At the transition-state theory on r2SCAN+rVV10 level, the reaction [C4H9S]* + WOCl4 → Cl* + [C4H9S]WOCl3 at a full inhibitor layer of butanethiol (bound by BuSH → C4H9S* + ½ H2; 5.6 per nm²) on pristine TiN(100) (1.78 nm² surface unit cell, gas-phase pressure of 10 Pa) (remark: not checked against measurements; from a constrained structure, not a true saddle; the reference layer relaxed to a lower form; the top may be a constrained point on the way into the layer; with estimated vibrations) shows a log10 of the reaction probability per collision (400 °C) of -14.2.